Computed values

formula & space group & case & method & net spin moment [μB/atom] \\
\hline
Al$_2$MnCu & P4/mmm & (110) facet, 7.9-Å-thick slab & PBEsol & 0.62 \\
Co4Pt2Ni & C2/m & - & optB88-vdW & 1.15 \\
PtFe$_3$ & - & (111)-oriented film, thickness ~8 Å, Au replacing the outermost Pt atoms & PBE & 2.05 \\
MnBiInTe$_4$ & R3m & 2D sheet, 2-layer-thick film & LDA & 0.68 \\
thortveitite-type Mn$_2$V$_2$O$_7$ & - & (010) facet, 12.8-Å-thick slab & r2SCAN+rVV10 & 0.91 \\
CoCuAl$_2$ & P4/mmm & (110) facet, 10.1-Å-thick slab & r2SCAN & 0.20 \\
TiIrO$_3$ & R3c & - & PBE & 0.20 \\
Fe$_2$RhCo & P4/mmm & (110) facet, 6.1-Å-thick slab & PBEsol & 2.16 \\